According to r2SCAN+D3(BJ), CaPd2In7 (I4/mmm) has a density of states N(E) averaged over approximately EF ± 0.4 eV of 0.338 states/eV per atom.
According to r2SCAN, Ti_Sc (next to 3 As, 3 Ga and 2 Sc) in Sc10Ga3As3 (P-62m) (10% Ti doping) (remark: doubtful: the average over energy may be far from the value at the Fermi level itself, and can even change the other way) has a density of states N(E) averaged over approximately EF ± 0.4 eV of 0.705 states/eV per atom.
According to optB88-vdW, a neutral Rh-on-Pd antisite in RhPd2Cu5 (I4/mmm) (32-atom cell) has a density of states N(E) averaged over approximately EF ± 0.4 eV of 0.902 states/eV per atom.
At the SG4 level, neutral Pd_Te in Pd7Te (Fm-3m) (32 atoms per supercell) shows a density of states N(E) averaged over approximately EF ± 0.4 eV of 1.362 states/eV per atom.
At the HSEsol level, a neutral H interstitial in Pd4Ge (Cmmm) (30-atom cell) shows a density of states N(E) averaged over approximately EF ± 0.4 eV of 0.304 states/eV per atom.
At the LDA level, Zr6RuTeSe (P-6) shows a density of states N(E) averaged over approximately EF ± 0.4 eV of 0.801 states/eV per atom and an energy of mixing ΔE_mix (reference states: Zr6RuTe2 and Zr6RuSe2, both in space group P-62m) of -0.775 meV atom⁻¹.
At the LDA level, neutral V_U in UCo2Si2 (Fmmm) (30 atoms per supercell) shows a density of states N(E) averaged over approximately EF ± 0.4 eV of 1.549 states/eV per atom, a DOS spin polarization near EF of 7.57 %, a net μ_spin per cell of 2.071 μ_B and a largest on-site spin moment of 1.018 μ_B.
According to PBEsol, Se_Ru in modified-fluorite RuO2 (25% Se doping) has a density of states N(E) averaged over approximately EF ± 0.4 eV of 0.609 states/eV per atom.
At the r2SCAN+SOC level, Al_Mg (next to 3 Ca, 1 Mg and 12 Zn) in CaMg3Zn8 (Cm) (1 in every 9 substituted) shows a density of states N(E) averaged over approximately EF ± 0.4 eV of 0.286 states/eV per atom.
According to PBEsol, P substituting for B (6-fold site) in FeB4 (Pnnm) (12.5% P) has a density of states N(E) averaged over approximately EF ± 0.4 eV of 0.383 states/eV per atom, a DOS spin polarization near EF of 1.03 %, a net μ_spin per cell of 0.449 μ_B and a largest on-site spin moment of 0.553 μ_B.
According to rVV10, Sb_Ta (site 1 of 2) in 4Hb-TaS2 (1 in every 12 substituted) has a density of states N(E) averaged over approximately EF ± 0.4 eV of 0.536 states/eV per atom.
At the r2SCAN+SOC level, Ga_Zn in TiZnIn2 (P4/mmm) (1 in every 8 substituted) shows a density of states N(E) averaged over approximately EF ± 0.4 eV of 0.388 states/eV per atom.
According to PBEsol, O_F in SrCaF2 (R-3m) (25% O doping) (remark: doubtful: the average over energy may be far from the value at the Fermi level itself, and can even change the other way) has a density of states N(E) averaged over approximately EF ± 0.4 eV of 0.263 states/eV per atom.
According to r2SCAN+SOC, Cu_Sn in L12 Pt3Sn (12.5% Cu doping) has a density of states N(E) averaged over approximately EF ± 0.4 eV of 0.453 states/eV per atom.
At the PBEsol level, neutral N_C in Hf2ZrC2N (P-3m1) (24 atoms per supercell) shows a density of states N(E) averaged over approximately EF ± 0.4 eV of 0.195 states/eV per atom.
According to r2SCAN, Fe_Ru in Ti3MoRu2 (P4/mmm) (1 in every 8 substituted) has a density of states N(E) averaged over approximately EF ± 0.4 eV of 0.656 states/eV per atom.
At the WC level, Sb_Ru in B2 RuSi (1 in every 16 substituted) shows a density of states N(E) averaged over approximately EF ± 0.4 eV of 0.311 states/eV per atom.
According to OFR2, Ag_Ti in TiMoMn4 (F-43m) (1 in every 4 substituted) has a density of states N(E) averaged over approximately EF ± 0.4 eV of 1.289 states/eV per atom.
At the mBEEF level, Rh2Al5 (P6_3/mmc) shows a density of states N(E) averaged over approximately EF ± 0.4 eV of 0.170 states/eV per atom.
At the LDA level, Ti2MnFePt2Al2 (P-4m2) shows a density of states N(E) averaged over approximately EF ± 0.4 eV of 0.522 states/eV per atom, a DOS spin polarization near EF of 18.92 % and a largest on-site spin moment of 1.075 μ_B.
At the vdW-DF level, Sb_Ti in ZrGa2-type TiAl2 (1 in every 12 substituted) shows a density of states N(E) averaged over approximately EF ± 0.4 eV of 0.504 states/eV per atom.
At the r2SCAN+D3(BJ)-ATM level, neutral V_Se (6-fold site) in Ca6YSe8 (Fm-3m) (30 atoms per supercell) shows a density of states N(E) averaged over approximately EF ± 0.4 eV of 0.008 states/eV per atom.
At the AM05 level, Co5PdHfGe4 (Amm2) shows a density of states N(E) averaged over approximately EF ± 0.4 eV of 0.744 states/eV per atom.
According to r2SCAN, a vanadium-for-Zr substitution (site 1 of 2) in Hf3Zr2Se6Te4 (P3m1) (1 in every 6 substituted) has a density of states N(E) averaged over approximately EF ± 0.4 eV of 0.207 states/eV per atom, a DOS spin polarization near EF of 27.63 %, a net μ_spin per cell of 1.709 μ_B and a largest on-site spin moment of 1.916 μ_B.
At the optB88-vdW level, Al substituting for Ge (next to 6 Fe and 3 Ta) in TaFeGe (P-62m) (16.7% Al) (remark: doubtful: the result may owe much to the strain of another method's geometry) shows a density of states N(E) averaged over approximately EF ± 0.4 eV of 0.509 states/eV per atom and a net μ_spin per cell of 8.401 μ_B.
At the MS0 level, a neutral Cr vacancy in HfWCr4 (F-43m) (24-atom cell) shows a density of states N(E) averaged over approximately EF ± 0.4 eV of 0.840 states/eV per atom.
According to HSE06, Si_Ge in Zr3CuAl3Ge2 (P-62m) (1 in every 6 substituted) has a density of states N(E) averaged over approximately EF ± 0.4 eV of 0.256 states/eV per atom.
According to HSE03, Zn_Pd in PtPdCu6 (P4/mmm) (1 in every 4 substituted) has a density of states N(E) averaged over approximately EF ± 0.4 eV of 0.224 states/eV per atom.
According to r2SCAN+SOC, Hf substituting for Ti in Ti2Ni3Si4 (P-3m1) (1 in 8) has a density of states N(E) averaged over approximately EF ± 0.4 eV of 0.381 states/eV per atom.
At the HSE06 level, Hf3NbCo2 (P4/mmm) shows a density of states N(E) averaged over approximately EF ± 0.4 eV of 0.661 states/eV per atom.
According to PBEsol, neutral Zn_Ta in TaPdZn2 (P4/mmm) (32 atoms per supercell) has a density of states N(E) averaged over approximately EF ± 0.4 eV of 0.463 states/eV per atom.
At the PBEsol level, Au_Rh in TiIr6Rh (Fm-3m) (1 in every 4 substituted) shows a density of states N(E) averaged over approximately EF ± 0.4 eV of 0.866 states/eV per atom.